First-principles data

We ran DFT-r2SCAN on CrFe2Pd2 intermetallic (space group I4/mmm) (remark: doubtful) and found that its magnetic moment is 0.6 μ_B/atom.
We ran DFT (LDA) on MnNi3Ga2 intermetallic (space group P-3m1) and found that its magnetic moment is 0.6 μ_B/atom.
When VPd2Pt intermetallic (space group P4/mmm) ((100) in-plane biaxial strain of -0.8%) is calculated with r2SCAN+SOC, the magnetic moment is 0.3 μ_B/atom.
We ran rSCAN on the iron nickel germanide FeNi2Ge (space group Fm-3m) and found that its magnetic moment is 0.9 μ_B/atom.
We ran DFT-PBEsol on ScFeB2O6 (space group R-3) (remark: not the ground state) and found that its magnetic moment is 0.5 μ_B/atom.
When the tantalum vanadium iridium oxide TaVIr2O8 (space group Immm) ((001) in-plane biaxial strain of +0.5%) is calculated with N12, the magnetic moment is 0.0 μ_B/atom.
When the lanthanum manganese zinc nitride La6MnZnN2 (space group I4/mmm) is calculated with HSE03, the magnetic moment is 0.2 μ_B/atom.
When Ni2Pt intermetallic (space group P-3m1) is calculated with DFT-HSE06, the magnetic moment is 0.8 μ_B/atom.
We ran DFT-PBEsol on hexagonal FeGe ((10-10) in-plane biaxial strain of +1.5%) and found that its magnetic moment is 0.7 μ_B/atom. Experiment gives unstrained FeGe (B20, P213) a saturation moment per atom of 0.5 μB (bulk, field-saturated helimagnet).
We ran DFT (LDA) on K2MoOBr5 (space group I4mm) and found that its magnetic moment is 0.1 μ_B/atom.
We ran DFT-PBEsol on MnFePt intermetallic (space group Imm2) (same cell size and shape as MnFeNi) (remark: doubtful) and found that its magnetic moment is 0.1 μ_B/atom.
We ran LDA (VWN) on VCu3 intermetallic (space group Pm-3m) and found that its magnetic moment is 0.7 μ_B/atom.